DFT results

[DFT (r2SCAN)] CuGaSnSe4 (I-4): larger of the average electron and hole effective masses = 0.91 mₑ